DFT results

Q: What does r2SCAN+U give for Ga2VO4 (#74) (at 300 K)?
A: The force from third-order IFCs as % of that from second-order IFCs at classical thermal displacements is 16, the 100 × τ_4ph⁻¹/τ_total⁻¹ for heat-carrying modes is 3 and the percentage of lattice thermal conductivity from wave-like tunnelling is 2.

Q: What does r2SCAN give for ZnSi64 (P-43m) (remark: without LO-TO splitting)?
A: The highest Γ-point phonon frequency is 510 cm^-1.

Q: What does r2SCAN give for 6H-SiC (#186)?
A: The maximum squared thickness-shear coupling factor is 0.0 %, the max. e31,f (clamped film) is 0.01 C/m2 and the energy-harvesting figure of merit FOM_max is 0 GPa.

Q: What does r2SCAN and HSE06 give for Ag2P2O7 (#15)?
A: The static dielectric constant κ is 7.3.